Calculated properties

r²SCAN predicts that monoclinic BaAgScS₃ in P2₁/m, monoclinic has an average QTAIM atomic volume of Ag of 18.1 Å^3, an average QTAIM atomic volume of Ba of 26.2 Å^3, an average QTAIM atomic volume of Sc of 10.4 Å^3 and an average QTAIM atomic volume of S of 28.4 Å^3.
r²SCAN predicts that Heusler ScCu₂Ga has an average QTAIM atomic volume of Sc of 10.3 Å^3, an average QTAIM atomic volume of Cu of 15.4 Å^3 and an average QTAIM atomic volume of Ga of 16.5 Å^3.
r²SCAN predicts that rhombohedral Zr₃TiNb₃N₈ in R-3m, rhombohedral has an average QTAIM atomic volume of Zr of 10.9 Å^3, an average QTAIM atomic volume of Ti of 7.5 Å^3, an average QTAIM atomic volume of Nb of 11.1 Å^3 and an average QTAIM atomic volume of N of 12.5 Å^3.
r²SCAN predicts that rhombohedral MgPt₄ZnGa₂ in R-3m, rhombohedral has an average QTAIM atomic volume of Mg of 5.0 Å^3, an average QTAIM atomic volume of Pt of 20.2 Å^3, an average QTAIM atomic volume of Zn of 9.8 Å^3 and an average QTAIM atomic volume of Ga of 11.2 Å^3.